{"compound": "reaction Mo(C6H6)2* → Mo(cyclo[CCHCHCHCHCH])(C6H6)* + H* on Mo(110) precovered with 11.4 H per nm²", "system": "in-plane cell area 1.75 nm²", "method": "RPBE//rev-vdW-DF2", "remark": "the barrier may be too high, as the path starts above the reactants' lowest state; any barrier to entering the layer is left out", "E_a,app (from the gas-phase reactant) [eV]": 0.81}